Calculated properties

The reaction Ga-O + H2 → Ga-H + H-O of one molecule with one Ga-O bond in Ga2O3 in non-crystalline form (initial structure without the molecule, one site selected for a low TS, d(Ga–O) = 1.79 Å, ∠Ga–O–Ga = 103°, neighbors: 4 O (attacked Ga), 2 Ga (leaving O)) was studied in r²SCAN+rVV10 (remark: a learned potential made the glass), where its Bader charge of the attacked Ga equals 1.90 e and its Bader charge of the leaving O equals -1.23 e.